DFT results

## Hf_Si in NiSi(010) (Ni/Si-terminated, site depth 3.3 Å), axis convention b < a < c
rev-vdW-DF2 results
Hf height above the topmost atoms of the clean surface: -3.09 Å
off-centre displacement of the hafnium atom: 0.44 Å
Hf–Ni NN distance: 2.49 Å
Hf–Si NN distance: 2.77 Å
net Bader charge of Hf: 1.48 e
largest shift in a host atom's position: 0.69 Å